Simulation summary

When InGaSSe in Cm is calculated with r2SCAN+D4 (remark: doubtful: it includes the strain energy of another functional's geometry), the formation energy is -0.66 eV/atom.
We ran DFT (r2SCAN) on Pd2GaAl2 in P-3m1 and found that its formation energy is -0.72 eV/atom.
When Sr2AgZn in Amm2 is calculated with hybrid DFT (HSE06), the formation energy is -0.22 eV/atom.
When YScZn2Ga2 in P-3m1 is calculated with DFT (r2SCAN), the formation energy is -0.64 eV/atom.